## C7H4F2Se (space group P2_1/m)
r2SCAN+D3(BJ)-ATM results
softest optical mode frequency at q = 0 (negative if unstable): 24.41 1/cm
relative permittivity ε_r (electronic contribution, averaged over directions): 3.529
long-wavelength index of refraction (isotropic average): 1.879

## CsNaMnH6 (space group F-43m)
WC results
softest optical mode frequency at q = 0 (negative if unstable): -320.6 1/cm

## UWN4 (space group P4/mmm)
HSE12 results
softest optical mode frequency at q = 0 (negative if unstable): -585.5 1/cm

## TiNi5 (space group Cmmm)
MEAM (force field) results
softest optical mode frequency at q = 0 (negative if unstable): 150.7 1/cm

## AgCuHgGeTe4 (space group Ama2)
PET-OMat-S (machine-learned potential) results
softest optical mode frequency at q = 0 (negative if unstable): 19.94 1/cm

## C10H8Br2Fe (space group P2_1), P = 4 GPa
rVV10 results
softest optical mode frequency at q = 0 (negative if unstable): 48.53 1/cm

## CSe2 (carbon diselenide) (space group Pnma)
HSE06+D3 results
softest optical mode frequency at q = 0 (negative if unstable): 16.05 1/cm

## YTiZrIr2 (space group I-4m2)
HSE03 results
softest optical mode frequency at q = 0 (negative if unstable): 79.88 1/cm

## Mn5Ni7 (space group Cmmm)
MACE-MPA-0 (machine-learned potential) results
softest optical mode frequency at q = 0 (negative if unstable): 90.86 1/cm

## LaZnAl2Ge (space group I4mm)
PET-OMAD-S (machine-learned potential) results
softest optical mode frequency at q = 0 (negative if unstable): 83.54 1/cm

## Sc3Ir2Mg3 (space group P-62m)
MACE-MPA-0 (machine-learned potential) results
softest optical mode frequency at q = 0 (negative if unstable): 67.54 1/cm

## Na2TlBr3 (space group Immm)
DFT (PBEsol) results
softest optical mode frequency at q = 0 (negative if unstable): 36.13 1/cm
relative permittivity ε_r (electronic contribution, averaged over directions): 3.766
long-wavelength index of refraction (isotropic average): 1.941

## PbRhO3 (space group P6_3/mmc)
DFT (PBEsol) results
softest optical mode frequency at q = 0 (negative if unstable): -149.0 1/cm
spectral reflectance at 589 nm: 25.84 %
n at 589 nm: 2.788
k (589 nm): 0.829
k (193 nm): 2.210

## Cr7Sn (space group I4/mmm)
DFT (r2SCAN) results
remark: doubtful
softest optical mode frequency at q = 0 (negative if unstable): 147.2 1/cm

## MoPtCo (space group P2_1/m)
MACE-MPA-0 (machine-learned potential) results
softest optical mode frequency at q = 0 (negative if unstable): 105.7 1/cm

## YCoNiAs2 (space group P4/nmm)
MACE-MPA-0 (machine-learned potential) results
softest optical mode frequency at q = 0 (negative if unstable): 26.26 1/cm

## Ag4In3Sn3 (space group P3m1)
PET-OMat-S (machine-learned potential) results
softest optical mode frequency at q = 0 (negative if unstable): 31.09 1/cm

## BaPbTa2O6 (space group P4/mmm)
MACE-MPA-0 (machine-learned potential) results
softest optical mode frequency at q = 0 (negative if unstable): 51.67 1/cm

## WS2 (tungsten disulfide), two-dimensional crystal, +0.5% in-plane biaxial strain
Stillinger-Weber (force field) results
softest optical mode frequency at q = 0 (negative if unstable): 276.7 1/cm

## KVN2 (space group Fd-3m)
HSE03 results
softest optical mode frequency at q = 0 (negative if unstable): -141.8 1/cm

## Ca6Bi2O (space group Fm-3m)
DFT (PBEsol) results
softest optical mode frequency at q = 0 (negative if unstable): 52.49 1/cm

## HfNiSi3 (space group P2/m)
DFT (PBEsol) results
softest optical mode frequency at q = 0 (negative if unstable): 61.13 1/cm

## WIrCu (space group I4mm)
PET-OMat-S (machine-learned potential) results
softest optical mode frequency at q = 0 (negative if unstable): 139.7 1/cm

## ZrRuFeSn (space group F-43m)
DFT (PBEsol) results
softest optical mode frequency at q = 0 (negative if unstable): 195.6 1/cm

## Mg2Ga2O2Se3 (space group P-3m1)
SevenNet-l3i5+D3(BJ) (machine-learned potential) results
softest optical mode frequency at q = 0 (negative if unstable): 29.97 1/cm

## RbK2Cu3Sb2 (space group R-3m)
PET-MAD-S 1.6 (machine-learned potential) results
softest optical mode frequency at q = 0 (negative if unstable): -48.54 1/cm

## CuNi2In2 (space group P-3m1)
MACE-MPA-0 (machine-learned potential) results
softest optical mode frequency at q = 0 (negative if unstable): 89.04 1/cm

## C24H10F24N10Rh2 (space group P-1), P = 0.5 GPa
HSE06+D3(BJ) results
remark: doubtful: the cell isn't fully relaxed
softest optical mode frequency at q = 0 (negative if unstable): 22.22 1/cm

## Ta4Co7Ag (space group R-3m)
EAM (force field) results
softest optical mode frequency at q = 0 (negative if unstable): 19.98 1/cm

## RbKZnSe (space group F-43m)
DFT (r2SCAN) results
softest optical mode frequency at q = 0 (negative if unstable): 54.99 1/cm

## Ni7Pd2 (space group P-31m)
EAM (force field) results
softest optical mode frequency at q = 0 (negative if unstable): 91.13 1/cm

## Cs2Cd2AsBi (space group P4mm)
DFT (LDA) results
softest optical mode frequency at q = 0 (negative if unstable): 38.71 1/cm